amorphous oxide of In and Zn in the atomic ratio 5:1, In atom (bonded to 5 O; to 6 O without the defect; 3.33 Å from the defect) at interstitial H (charge -1; as a hydroxyl; nearest metals In at 2.5 Å, In at 2.5 Å, In at 2.6 Å, In at 2.9 Å and In at 2.9 Å); LAK on r2SCAN geometries (remark: such values missed their lab check, which had only other elements; a learned potential made the glass; the structure isn't a minimum in HSE06; it may ionize in a larger cell; metals trap two of the electrons, and in HSE06 such forms are almost never as stable as charge +1; includes a lasting rearrangement of the glass); quadrupole coupling C_Q of ¹¹⁵In 179 MHz
amorphous oxide of In and Ga in the atomic ratio 3:1, In atom (bonded to 5 O; to 6 O without the defect; 2.77 Å from the defect) at an O vacancy holding one H (charge +1; as H on metal; the missing O was bonded to 4 In; nearest metals In at 1.9 Å, In at 2.3 Å, In at 2.6 Å, In at 2.8 Å and In at 3.3 Å); LAK on r2SCAN geometries (remark: such values missed their lab check, which had only other elements; a learned potential made the glass); quadrupole coupling C_Q of ¹¹⁵In -374 MHz
amorphous oxide with a metal composition of In:Ga:Zn = 2:1:3, In atom (bonded to 4 O at 2.08 to 2.12 Å), no defects, quench #5; r2SCAN (remark: such values missed their lab check, which had only other elements; a learned potential made the glass); quadrupole coupling C_Q of ¹¹⁵In 193 MHz; field-gradient asymmetry η 0.64
amorphous In-Ga-Zn oxide (In:Ga:Zn = 4:1:1), In atom (bonded to 5 O at 2.10 to 2.26 Å), defect-free, quenched sample 5; HSE06 on r2SCAN geometries (remark: such values missed their lab check, which had only other elements; a learned potential made the glass); quadrupole coupling C_Q of ¹¹⁵In 271 MHz
amorphous form of In2O3, In atom (bonded to 6 O at 2.11 to 2.35 Å) (the higher in coupling of 2 such), no defects, quench #5; r2SCAN (remark: such values missed their lab check, which had only other elements; a learned potential made the glass); quadrupole coupling C_Q of ¹¹⁵In 202 MHz; field-gradient asymmetry η 0.76
amorphous In-Ga oxide (In:Ga = 2:1), In atom (bonded to 6 O; 2.78 Å from the defect) at interstitial H (charge -1; as a hydroxyl; nearest metals In at 2.8 Å, In at 2.9 Å, Ga at 2.9 Å, In at 3.0 Å and In at 3.1 Å); r2SCAN (remark: such values missed their lab check, which had only other elements; a learned potential made the glass; metals trap two of the electrons, and in HSE06 such forms are almost never as stable as charge +1; includes a lasting rearrangement of the glass); quadrupole coupling C_Q of ¹¹⁵In 308 MHz; field-gradient asymmetry η 0.61
amorphous oxide with a metal composition of In:Ga:Zn = 3:2:1, In atom (bonded to 5 O; 2.59 Å from the defect) at an O vacancy (charge +2; the missing O was bonded to 2 In and 1 Ga; nearest metals Ga at 2.3 Å, In at 2.5 Å, In at 2.6 Å, Zn at 2.9 Å and In at 3.1 Å); HSE06 on r2SCAN geometries (remark: such values missed their lab check, which had only other elements; a learned potential made the glass; the sign means little, as η is near 1); quadrupole coupling C_Q of ¹¹⁵In -260 MHz
amorphous oxide with a metal composition of In:Ga:Zn = 10:1:1, In atom (bonded to 6 O; to 5 O without the defect; 2.54 Å from the defect) at interstitial H (charge +1; as a hydroxyl; nearest metals In at 2.5 Å, In at 2.6 Å, In at 2.6 Å, In at 2.8 Å and In at 3.1 Å); HSE06 on r2SCAN geometries (remark: such values missed their lab check, which had only other elements; a learned potential made the glass; includes a lasting rearrangement of the glass; the sign means little, as η is near 1); quadrupole coupling C_Q of ¹¹⁵In -146 MHz
InGaZnO4 (amorphous, quench rate = 270 K/ps), In atom (neighbours O at 2.03, 2.07, 2.15, 2.22 and 2.27 Å; nearest metal Ga at 3.01 Å; 2.2 Å from the defect) at an O vacancy (charge +2; the missing O was bonded to 1 In, 1 Ga and 1 Zn; nearest metals Zn at 1.9 Å, In at 2.2 Å, Zn at 2.5 Å, Ga at 3.1 Å and Zn at 3.4 Å); HSE06 on r2SCAN geometries (remark: such values missed their lab check, which had only other elements; a learned potential made the glass; includes a lasting rearrangement of the glass; the sign means little, as η is near 1); quadrupole coupling C_Q of ¹¹⁵In -289 MHz; field-gradient asymmetry η 0.99
amorphous oxide of In and Ga in the atomic ratio 1:1, In atom (bonded to 6 O at 2.09 to 2.51 Å), no defects, quench #8; r2SCAN (remark: such values missed their lab check, which had only other elements; a learned potential made the glass; the sign means little, as η is near 1); quadrupole coupling C_Q of ¹¹⁵In 189 MHz; field-gradient asymmetry η 0.93
amorphous oxide of In and Zn in the atomic ratio 1:1, In atom (bonded to 5 O; 2.47 Å from the defect) at an O vacancy holding two H (charge +2; as one H on metal and a hydroxyl; the missing O was bonded to 2 In and 2 Zn; nearest metals Zn at 1.9 Å, In at 2.1 Å, Zn at 2.6 Å, In at 3.0 Å and In at 3.6 Å); HSE06 on r2SCAN geometries (remark: such values missed their lab check, which had only other elements; a learned potential made the glass); quadrupole coupling C_Q of ¹¹⁵In -154 MHz
amorphous oxide with a metal composition of In:Ga:Zn = 3:1:1, In atom (bonded to 5 O; to 6 O without the defect; 3.86 Å from the defect) at an O vacancy holding one H (charge -1; as H on metal; the missing O was bonded to 4 In; nearest metals In at 2.1 Å, In at 2.1 Å, In at 2.5 Å, In at 2.6 Å and In at 2.8 Å); r2SCAN (remark: such values missed their lab check, which had only other elements; a learned potential made the glass; it may ionize in a larger cell; metals trap two of the electrons, and in HSE06 such forms are almost never as stable as charge +1; the sign means little, as η is near 1); quadrupole coupling C_Q of ¹¹⁵In -191 MHz; field-gradient asymmetry η 0.98